Calculated properties

At the r2SCAN meta-GGA level, Pb4SSe3 [Imma] shows an effective mass of electrons of 0.16 m0.